Calculated properties

GaAlNAs (P3m1) (+4.5% uniaxial strain along [1-100]) was studied in PBEsol, where its volume equals 16.7 Å³/atom.

NbTaC (P3m1) was studied in PBEsol, where its volume equals 13.7 Å³/atom.

CoPtOSe (R3m) (uniaxially strained by +1.5% along [1-100]) was studied in MACE-MPA-0 (machine-learned potential) (remark: doubtful: it relaxed to a cell whose proportions differ from the given one's by over 8%), where its volume equals 14.8 Å³/atom.

Na4PNBr2 (P3m1) was studied in PET-MAD-S 1.6 (machine-learned potential), where its volume equals 22.7 Å³/atom.